Computed values

According to HSE06 on r²SCAN geometries, an O atom (bonded to 1 In, 1 Ga and 1 Zn; 3.96 Å from the defect) at interstitial H (charge +1; as a hydroxyl; nearest metals Zn at 2.5 Å, In at 2.6 Å, Zn at 2.6 Å, In at 2.8 Å and In at 3.0 Å) in low-density amorphous InGaZnO$_{4}$ (4.75 g/cm³) (remark: such values missed their lab check; a learned potential made the glass) has a quadrupole coupling C_Q of ¹⁷O of 4.12 MHz.